DFT results

Within r²SCAN+rVV10, a surface Y atom (bonded to 5 O, and to F of the adsorbate; 1.5 Å below the adsorbate-free surface's top heavy atom) beside reacted hexafluoroacetylacetone (enol) (split into C5HF6O2 (on Y) and H (on O)) on surface-fluorinated bixbyite Y2O3(111) (3.1 F_br/nm²) (at a coverage of 0.52/nm²) (remark: other products may be lower) is found to have a min. Y-O bond distance of 2.23 Å, a longest Y-O bond distance of 2.29 Å and an Y(surface)-F(adsorbate) bond distance of 2.61 Å.